formula & space group & functional & static permittivity \\
\hline
Ac$_2$O$_3$ & P$\bar{3}$m1, #164 & r2SCAN+rVV10 & 22.4 \\
As$_3$IrSi$_3$ & Cm, #8 & r2SCAN+rVV10 & 17.3 \\
MgMoO$_6$Pb$_2$ & R3, #146 & r²SCAN & 79.6 \\
LiBF4 & I41/amd & r²SCAN & 17.6 \\